CaZnSi (P63/mmc) | LDA | N(E) within ~0.4 eV of EF 0.292 states/eV per atom
Sr3PtGa3Ge2 (P31m) | HSE06 | N(E) within ~0.4 eV of EF 0.329 states/eV per atom
Ni2 Sc1 Si1 (P6_3/mmc, hexagonal), neutral Si-on-Ni antisite, 32-site supercell | HSE12 | N(E) within ~0.4 eV of EF 0.238 states/eV per atom
A15 Nb3Al, Ir-for-Al substitution, substituted fraction x = 1/8 | OFR2 | N(E) within ~0.4 eV of EF 1.131 states/eV per atom
Co3 Ti7 (P6_3mc, hexagonal) | LDA | N(E) within ~0.4 eV of EF 1.245 states/eV per atom
TiP-type MoC | r²SCAN | N(E) within ~0.4 eV of EF 0.384 states/eV per atom
As3 S1 Sn4 (Cmmm, orthorhombic), Pb-for-Sn substitution (next to 5 As and 1 S), substituted fraction x = 1/16 | r2SCAN+rVV10 | N(E) within ~0.4 eV of EF 0.384 states/eV per atom
Nb1 S7 Se1 W3 (Cm, monoclinic), neutral S-site vacancy (site 6 of 7), 24-site supercell | r2SCAN+D3(BJ) | N(E) within ~0.4 eV of EF 0.163 states/eV per atom
Zr3CrAl2C2 (P3m1), Fe substituting for Cr, 1 in 4 | r²SCAN | N(E) within ~0.4 eV of EF 0.392 states/eV per atom | degree of spin polarisation around EF 4.21 % | total magnetic moment per cell 7.674 Bohr magnetons | maximum spin magnetic moment on a single atom 2.408 Bohr magnetons
NbCo4Ni (F-43m), W substituting for Nb, 1 in 4 | GGA-PBEsol | N(E) within ~0.4 eV of EF 1.476 states/eV per atom | degree of spin polarisation around EF -51.57 % | total magnetic moment per cell 14.09 Bohr magnetons | maximum spin magnetic moment on a single atom 0.961 Bohr magnetons
Cu3 Ni1 Si4 Zr2 (P-4m2, tetragonal), Pd-for-Cu substitution (site 1 of 3), substituted fraction x = 1/12 | GGA-PBEsol | N(E) within ~0.4 eV of EF 0.279 states/eV per atom
B2 IrAl, Mo-for-Ir substitution, x_Mo = 12.5% | GGA-PBEsol | N(E) within ~0.4 eV of EF 0.370 states/eV per atom
LaNiN (P42/mmc), Pd substituting for Ni, 25% Pd | N12-SX | N(E) within ~0.4 eV of EF 0.148 states/eV per atom
As2 Cd1 Si1 (P-4m2, tetragonal), B-for-Si substitution, substituted fraction x = 1/8 | r²SCAN | N(E) within ~0.4 eV of EF 0.237 states/eV per atom
Al1 Nb2 Sc1 (P4/mmm, tetragonal) | GGA-PBEsol | N(E) within ~0.4 eV of EF 0.864 states/eV per atom
Au4AgGa (P2/m) | GGA-PBEsol | N(E) within ~0.4 eV of EF 0.304 states/eV per atom